Computed values

According to transition-state theory on r2SCAN+rVV10, the reaction O-H* + ZnEt2 → O-ZnEt* + C2H6 (ZnEt2 = diethylzinc) at a full inhibitor layer of (dimethylamino)trimethylsilane (bound by SiMe3(NMe2) + H* → SiC3H9* + C2H7N; 2.5 per nm²) on amorphous HfO2 surface with an OH density of 6.7 nm⁻² (1.19 nm² slab cell, gas phase at 10 Pa) (remark: not checked against measurements; one patch of a glass that a learned potential made; with estimated vibrations) has an Arrhenius parameter Ea for the rate constant from the adsorbed state at 250 °C of 0.44 eV, a log10 of the attempt frequency for reaction from the adsorbed state in s⁻¹ at 250 °C of 11.0, a common logarithm of the forward reaction rate coefficient (per second, from the adsorbed state) at 250 °C of 6.8, a log10 of the reverse rate constant in s⁻¹ at 250 °C of -4.2 and a lg of the reactive collision probability at the surface at 250 °C of -5.0.